Calculated properties

compound  symmetry  theory  remark  total magnetic moment per atom [μB/atom]
tetragonal CdZnB2As4  #121  r2SCAN+rVV10  -  0.0
tetragonal Sr2CoPdO4  #123  r2SCAN+U  -  0.0
monoclinic CTeO5  #14  r²SCAN  -  0.0
orthorhombic Ca2NiMoO6  #36  r2SCAN+U  -  0.0
BaMnTaO5  P-1  r2SCAN+U  the magnetic order is undecided  0.2
RbFe5Ti5F36  P2/m  r2SCAN+U  the magnetic order is undecided  0.1
trigonal Cu2TaO3  #162  r²SCAN  -  0.0
ScB3S6  P21/c  r2SCAN+rVV10  -  0.0
Cs4Os2O3Br9  I4/mmm  r2SCAN+rVV10  the magnetic order is undecided  0.1
orthorhombic LaInSe3  #62  r2SCAN+rVV10  -  0.0
monoclinic Ba2La2NiAs4  #14  r²SCAN  -  0.0
ZnGaSe2  I-42m  r2SCAN+rVV10  -  0.0